First-principles data

We ran r2SCAN+U on K2CoCl2F2 in #12 and found that its electron mass (along b) is 21 m_e.